LAK on r2SCAN geometries predicts that an O atom (bonded to 1 In and 3 Zn; 2.92 Å from the defect) at an O vacancy (charge +2; the missing O was bonded to 1 In, 1 Ga and 1 Zn; nearest metals Zn at 2.4 Å, In at 2.5 Å, Ga at 2.7 Å, Zn at 3.0 Å and In at 3.2 Å) in low-density a-InGaZnO4 (ρ = 5.53 g/cm³) (remark: such values missed their lab check; a learned potential made the glass) has a ¹⁷O C_Q of 2.87 MHz.
rev-vdW-DF2 gives the reaction 1/2 [RhCl3]2(g) + 1/2 B2H6(g) → Rh(s) + BCl3(g) + 3/2 H2(g) (remark: this method missed its lab check, putting depositions too far uphill) a reaction energy from total electronic energies of -3.09 eV, a Δ_rG at 200 °C, p_i = 1 bar for every gas of -4.02 eV, a Δ_rG at 300 °C, p_i = 1 bar for every gas of -4.17 eV and a Δ_rG at 400 °C, p_i = 1 bar for every gas of -4.33 eV.
r2SCAN on r2SCAN+rVV10 geometries predicts that one Kr atom in a-SiN:H with 20 at.% H (Si44N62H26 model) (at the minimum-energy site of one simulation cell, centre 2.15 Å from the closest atom of the guest-free glass, closest contact Kr···H = 2.34 Å) (remark: not checked against measurements; the glass is a bond-switching model) has a dissolution energy (referenced to the free gas, negative if favorable) of 1.05 eV.
DFT (PBEsol) predicts that TiO2 in the rutile structure ((101) film at -2% biaxial strain, space group P21/c, the ideal rutile cell's axes) (remark: the same calculation in r2SCAN+rVV10 missed its lab check; r2SCAN+rVV10 missed a lab check of how strain shifts anatase's soft mode; undoped rutile TiO2 comes out much too soft) has a soft phonon frequency for polarization along a of 87 cm-1, a soft-mode frequency along the b axis of 78 cm-1, a soft TO mode frequency for E ∥ c of 87 cm-1, a fractional soft-mode contribution to ε_ion along a of 0.70, a soft-mode share of the b-axis lattice permittivity of 0.21 and a relative contribution of the soft mode to the lattice dielectric constant along c of 0.76.
r2SCAN-D4//ωB97X-D3(BJ) predicts that gaseous ZnH(SMe) (name: hydrido(methanethiolato)zinc) (remark: not checked against measurements) has a vertical ionization energy of 8.82 eV, an adiabatic ionisation energy of 8.68 eV, an adiabatic EA of 0.25 eV and an anion vertical electron detachment energy (VEDE) of 1.12 eV.
HSE06-D3(BJ)//r2SCAN+rVV10 predicts that the reaction [C2H3O2]* + Ru(acac)2(CO)2 → [C2H3O2]Ru(acac)2(CO)* + CO (Ru(acac)2(CO)2 = bis(acetylacetonato)dicarbonylruthenium) at a full inhibitor layer of acetic acid (bound by AcOH + OH* → C2H3O2* + H2O; 3.4 per nm²) on a-SiO2 slab with 4.1 surface OH per nm² (1.45 nm² periodic slab model) (remark: not checked against measurements; one patch of a glass that a learned potential made; the separated products may be too high; the slab has a lower form) has a reaction energy between isolated reactants and isolated products of 0.50 eV.
BEEF-vdW on rescaled rev-vdW-DF2 geometries gives one Hf atom filling a single Ta vacancy 0.8 Å beneath the Si-terminated (10-12) facet of TaSi2 (remark: the same calculation in rev-vdW-DF2 missed its lab check on pure metals) a substitutional formation energy E_form (Hf supplied by solid hafnium, Ta removed to solid tantalum) of -0.19 eV and a solute segregation energy (zero at the corresponding site 4.2 Å deep, negative where this site is more stable) of -0.26 eV.
DFT (r2SCAN) gives diffusion of Si-site Ge via Si vacancies in 4H-carborundum (space group P63mc, #186) (path: the lowest for long-range travel within one plane, charge -2) (remark: the pair may not be bound; not checked against measurements) an activation energy for migration of 3.09 eV.